Computed values

r2SCAN+rVV10 run on orthorhombic K2B2S5 (space group Pnma) finished: V_zz at the K nucleus = -1.83 ×10²¹ V/m², EFG asymmetry (K) = 0.39, unsigned quadrupole coupling constant (QCC) of K = 2.66 MHz, highest K NQR frequency = 1.36 MHz
r2SCAN+U run on Mg2Mn3O8 (space group R3m) finished: V_zz at the Mn nucleus = 6.25 ×10²¹ V/m², EFG asymmetry (Mn) = 0.23, unsigned quadrupole coupling constant (QCC) of Mn = 49.8 MHz, highest Mn NQR frequency = 14.8 MHz
r2SCAN meta-GGA run on trigonal CsPa(AsO4)2 (space group P-3m1) finished: V_zz at the As nucleus = -13.0 ×10²¹ V/m², EFG asymmetry (As) = 0.00, unsigned quadrupole coupling constant (QCC) of As = 97.7 MHz, highest As NQR frequency = 48.8 MHz
r2SCAN meta-GGA run on hexagonal V4ZnInC2 (space group P-6m2) finished: V_zz at the Zn nucleus = -7.09 ×10²¹ V/m², EFG asymmetry (Zn) = 0.00, unsigned quadrupole coupling constant (QCC) of Zn = 20.9 MHz, highest Zn NQR frequency = 6.28 MHz, V_zz at the In nucleus = -19.5 ×10²¹ V/m², EFG asymmetry (In) = 0.00
r2SCAN meta-GGA run on La3MnAl3Sn2 (space group P-62m) finished: V_zz at the La nucleus = 7.46 ×10²¹ V/m², EFG asymmetry (La) = 0.71, unsigned quadrupole coupling constant (QCC) of La = 37.1 MHz, highest La NQR frequency = 7.53 MHz, V_zz at the Mn nucleus = -3.79 ×10²¹ V/m², EFG asymmetry (Mn) = 0.00
r2SCAN meta-GGA run on hexagonal Zr6CrSi2 (space group P-62m) finished: V_zz at the Cr nucleus = 4.55 ×10²¹ V/m², EFG asymmetry (Cr) = 0.08, unsigned quadrupole coupling constant (QCC) of Cr = 16.5 MHz, highest Cr NQR frequency = 8.26 MHz, V_zz at the Si nucleus = 1.88 ×10²¹ V/m², EFG asymmetry (Si) = 0.05
r2SCAN+rVV10 run on CuC3N2H4Cl3 (space group P-1) finished: V_zz at the Cu nucleus = -12.9 ×10²¹ V/m², EFG asymmetry (Cu) = 0.06, unsigned quadrupole coupling constant (QCC) of Cu = 68.6 MHz, highest Cu NQR frequency = 34.3 MHz
r2SCAN+rVV10 run on hexagonal Na3Sr3GaAs4 (space group P63mc) finished: V_zz at the Na nucleus = 1.06 ×10²¹ V/m², EFG asymmetry (Na) = 0.86, unsigned quadrupole coupling constant (QCC) of Na = 2.67 MHz, highest Na NQR frequency = 1.49 MHz, V_zz at the Sr nucleus = -2.71 ×10²¹ V/m², EFG asymmetry (Sr) = 0.98
r2SCAN meta-GGA run on CaY2 (space group I4/mmm) finished: V_zz at the Ca nucleus = -1.00 ×10²¹ V/m², EFG asymmetry (Ca) = 0.00, unsigned quadrupole coupling constant (QCC) of Ca = 0.991 MHz, highest Ca NQR frequency = 0.212 MHz, V_zz at the Y nucleus = 3.70 ×10²¹ V/m², EFG asymmetry (Y) = 0.00
r2SCAN+U+rVV10 run on monoclinic ZnCo2Cl6 (space group C2/c) finished: V_zz at the Zn nucleus = 2.01 ×10²¹ V/m², EFG asymmetry (Zn) = 0.41, unsigned quadrupole coupling constant (QCC) of Zn = 5.93 MHz, highest Zn NQR frequency = 1.72 MHz, V_zz at the Co nucleus = 4.21 ×10²¹ V/m², EFG asymmetry (Co) = 0.18
r2SCAN meta-GGA run on monoclinic NaAgBe2F6 (space group C2/c) finished: V_zz at the Be nucleus = -0.37 ×10²¹ V/m², EFG asymmetry (Be) = 0.61, unsigned quadrupole coupling constant (QCC) of Be = 0.479 MHz, highest Be NQR frequency = 0.254 MHz
r2SCAN meta-GGA run on tetragonal Hf4PdAg (space group P4/mmm) finished: V_zz at the Pd nucleus = -6.84 ×10²¹ V/m², EFG asymmetry (Pd) = 0.00, unsigned quadrupole coupling constant (QCC) of Pd = 109 MHz, highest Pd NQR frequency = 32.7 MHz, V_zz at the Ag nucleus = -7.03 ×10²¹ V/m², EFG asymmetry (Ag) = 0.00
r2SCAN+rVV10 run on rhombohedral Rb3PbNp3Se8 (space group R-3m) finished: V_zz at the Rb nucleus = -4.31 ×10²¹ V/m², EFG asymmetry (Rb) = 0.78, unsigned quadrupole coupling constant (QCC) of Rb = 13.9 MHz, highest Rb NQR frequency = 7.63 MHz, V_zz at the Pb nucleus = 1.39 ×10²¹ V/m², EFG asymmetry (Pb) = 0.89
r2SCAN meta-GGA run on triclinic K2HgZn2H6 (space group P-1) finished: V_zz at the K nucleus = 0.90 ×10²¹ V/m², EFG asymmetry (K) = 0.63, unsigned quadrupole coupling constant (QCC) of K = 1.31 MHz, highest K NQR frequency = 0.697 MHz, V_zz at the Zn nucleus = 11.5 ×10²¹ V/m², EFG asymmetry (Zn) = 0.79
r2SCAN meta-GGA run on orthorhombic Mn4Co3Ru (space group Pmmm) finished: V_zz at the Ru nucleus = 3.51 ×10²¹ V/m², EFG asymmetry (Ru) = 0.47, unsigned quadrupole coupling constant (QCC) of Ru = 39.1 MHz, highest Ru NQR frequency = 11.3 MHz
r2SCAN+U run on rhombohedral Na3In3CrO8 (space group R-3m) finished: V_zz at the Na nucleus = -0.89 ×10²¹ V/m², EFG asymmetry (Na) = 0.06, unsigned quadrupole coupling constant (QCC) of Na = 2.25 MHz, highest Na NQR frequency = 1.13 MHz, V_zz at the In nucleus = 8.50 ×10²¹ V/m², EFG asymmetry (In) = 0.10
r2SCAN meta-GGA run on alpha-Eu2GeS4 finished: V_zz at the Ge nucleus = -1.29 ×10²¹ V/m², EFG asymmetry (Ge) = 0.46, unsigned quadrupole coupling constant (QCC) of Ge = 6.13 MHz, highest Ge NQR frequency = 1.00 MHz
r2SCAN meta-GGA run on orthorhombic Ta6NbAl (space group Cmmm) finished: V_zz at the Nb nucleus = 6.40 ×10²¹ V/m², EFG asymmetry (Nb) = 0.51, unsigned quadrupole coupling constant (QCC) of Nb = 49.5 MHz, highest Nb NQR frequency = 8.07 MHz, V_zz at the Al nucleus = -0.69 ×10²¹ V/m², EFG asymmetry (Al) = 0.59
r2SCAN meta-GGA run on AgZn2Ga8 (space group C2/m) finished: V_zz at the Ag nucleus = 1.66 ×10²¹ V/m², EFG asymmetry (Ag) = 0.60, V_zz at the Zn nucleus = 4.35 ×10²¹ V/m², EFG asymmetry (Zn) = 0.73, unsigned quadrupole coupling constant (QCC) of Zn = 12.8 MHz, highest Zn NQR frequency = 3.55 MHz
r2SCAN meta-GGA run on Rb2KInF6 (space group I4/m) finished: V_zz at the Rb nucleus = -4.37 ×10²¹ V/m², EFG asymmetry (Rb) = 0.00, unsigned quadrupole coupling constant (QCC) of Rb = 14.1 MHz, highest Rb NQR frequency = 7.06 MHz, V_zz at the K nucleus = 0.146 ×10²¹ V/m², EFG asymmetry (K) = 0.00
r2SCAN+U run on monoclinic Ba4ZrV3O12 (space group C2) finished: V_zz at the Zr nucleus = -2.72 ×10²¹ V/m², EFG asymmetry (Zr) = 0.57, unsigned quadrupole coupling constant (QCC) of Zr = 11.6 MHz, highest Zr NQR frequency = 3.29 MHz
r2SCAN meta-GGA run on monoclinic NpHfN2Te (space group P21/m) finished: V_zz at the Hf nucleus = 30.0 ×10²¹ V/m², EFG asymmetry (Hf) = 0.30, unsigned quadrupole coupling constant (QCC) of Hf = 2444 MHz, highest Hf NQR frequency = 519 MHz, V_zz at the Te nucleus = -5.79 ×10²¹ V/m², EFG asymmetry (Te) = 0.56
r2SCAN meta-GGA run on Y2Ni3AuSn4 (space group P-4m2) finished: V_zz at the Y nucleus = 2.05 ×10²¹ V/m², EFG asymmetry (Y) = 0.41
r2SCAN meta-GGA run on Cu2CdMnS4 (space group I-42m) finished: V_zz at the Cu nucleus = -0.33 ×10²¹ V/m², EFG asymmetry (Cu) = 0.00, unsigned quadrupole coupling constant (QCC) of Cu = 1.77 MHz, highest Cu NQR frequency = 0.885 MHz, V_zz at the Cd nucleus = 1.21 ×10²¹ V/m², EFG asymmetry (Cd) = 0.00
r2SCAN meta-GGA run on tetragonal CaCm2S4 (space group I-42d) finished: V_zz at the Ca nucleus = 2.09 ×10²¹ V/m², EFG asymmetry (Ca) = 0.00, unsigned quadrupole coupling constant (QCC) of Ca = 2.06 MHz, highest Ca NQR frequency = 0.442 MHz, V_zz at the S nucleus = -1.62 ×10²¹ V/m², EFG asymmetry (S) = 0.90
r2SCAN+rVV10 run on tetragonal Y2MgSb4 (space group P-4m2) finished: V_zz at the Y nucleus = 4.07 ×10²¹ V/m², EFG asymmetry (Y) = 0.39, V_zz at the Mg nucleus = -0.63 ×10²¹ V/m², EFG asymmetry (Mg) = 0.00, unsigned quadrupole coupling constant (QCC) of Mg = 3.05 MHz, highest Mg NQR frequency = 0.914 MHz
r2SCAN meta-GGA run on orthorhombic Nd3TaO7 (space group C2221) finished: V_zz at the Ta nucleus = 25.9 ×10²¹ V/m², EFG asymmetry (Ta) = 0.19, unsigned quadrupole coupling constant (QCC) of Ta = 1987 MHz, highest Ta NQR frequency = 424 MHz
r2SCAN+U run on Mg2FeO4 (space group Fd-3m) finished: V_zz at the Mg nucleus = 0.25 ×10²¹ V/m², EFG asymmetry (Mg) = 0.00, unsigned quadrupole coupling constant (QCC) of Mg = 1.21 MHz, highest Mg NQR frequency = 0.364 MHz, V_zz at the Fe nucleus = 0.00 ×10²¹ V/m², V_zz at the O nucleus = 5.94 ×10²¹ V/m²
r2SCAN meta-GGA run on orthorhombic SrPdIn4 (space group Cmcm) finished: V_zz at the Sr nucleus = 3.91 ×10²¹ V/m², EFG asymmetry (Sr) = 0.07, unsigned quadrupole coupling constant (QCC) of Sr = 28.8 MHz, highest Sr NQR frequency = 4.80 MHz, V_zz at the Pd nucleus = -1.13 ×10²¹ V/m², EFG asymmetry (Pd) = 0.88
r2SCAN+rVV10 run on monoclinic C4H4N4Cl2 (space group P21/c) finished: V_zz at the Cl nucleus = 34.2 ×10²¹ V/m², EFG asymmetry (Cl) = 0.14, unsigned quadrupole coupling constant (QCC) of Cl = 67.6 MHz, highest Cl NQR frequency = 33.9 MHz
r2SCAN meta-GGA run on cubic Sc3SiN (space group Pm-3m) finished: V_zz at the Sc nucleus = -9.29 ×10²¹ V/m², EFG asymmetry (Sc) = 0.00, unsigned quadrupole coupling constant (QCC) of Sc = 49.4 MHz, highest Sc NQR frequency = 10.6 MHz, V_zz at the Si nucleus = 0.00 ×10²¹ V/m², V_zz at the N nucleus = 0.00 ×10²¹ V/m²
r2SCAN+U+rVV10 run on monoclinic TlMgTiCl6 (space group Cc) finished: V_zz at the Ti nucleus = 8.82 ×10²¹ V/m², EFG asymmetry (Ti) = 0.39, unsigned quadrupole coupling constant (QCC) of Ti = 52.7 MHz, highest Ti NQR frequency = 11.1 MHz